{"formula": "2H-WSe2", "sg": "P63/mmc", "case": "Re on W's site, 2H polytype, at the measured lattice, charge -1, atom: W with 6 Se at 2.51 to 2.56 Å, 3.6 Å from the defect", "xc": "PBEsol ΔSCF on r²SCAN geometries", "remark": "such values missed their lab check, which had only other elements", "core-level W 4f binding-energy shift (relative to the perfect crystal) [eV]": -0.56}
{"formula": "baddeleyite-type HfO2", "case": "W_{Hf}–Sn_{Hf} complex, charge +2, atom: W with 7 O at 1.87 to 2.23 Å, part of the defect", "xc": "HSE06 ΔSCF on r²SCAN geometries", "remark": "such values missed their lab check, which had only other elements", "core-level W 4f binding-energy shift (relative to W on Hf's site at charge +2) [eV]": -0.13}